Simulation summary

MACE-MPA-0 (machine-learned potential) predicts that Ti3Ir2NiSi3 (P-62m) has a lowest optical phonon at the zone centre (negative if imaginary) of 66.99 cm⁻¹. MACE-MPA-0 (machine-learned potential) gives InGa3P3Sb (Pm) (+4.5% shear strain between [010] and [100]) an energy relative to the unstrained cell of 4.998 meV/atom and a shear stress of 1.446 GPa. ωB97X gives ordered GaTe0.25S0.75 (P3m1) (ε_biax = -2.25% in the (0001) plane, all other strains zero) a theoretical smallest direct gap of 5.231 eV. DFT (r2SCAN) predicts that Ca2MnN2 (C2/m) has a largest spin moment on one atom of 2.209 μB.